Calculated properties

calcium zirconium vanadium oxide CaZrV<sub>2</sub>O<sub>8</sub> (space group I-4m2) | hybrid DFT (HSE06) | ΔE<sub>f</sub>: -2.92 eV/atom
hexagonal FeGe (space group P6/mmm), Al substituting for Fe, 1 in 18 | HSE12 | density of states within about 0.4 eV of the Fermi energy: 0.267 states/eV per atom | spin polarization near E<sub>F</sub>: 0.90 % | total magnetic moment per cell: 42.25 μB | largest on-site spin moment: 2.832 μB